First-principles data

Q: What does PBEsol give for orthorhombic Au3In3Sn2 in Pmm2?
A: The formation enthalpy is -0.04 eV atom⁻¹.

Q: What does PBEsol give for tetragonal GeO4Zr in I41/amd?
A: The formation enthalpy is -2.62 eV atom⁻¹.

Q: What does MACE-MPA-0 (machine-learned potential) give for trigonal CaO6Ru2 in P-31m?
A: The formation enthalpy is -1.57 eV atom⁻¹.

Q: What does r²SCAN+rVV10 give for tetragonal MoO6Ta2 in P42/mnm?
A: The formation enthalpy is -2.66 eV atom⁻¹.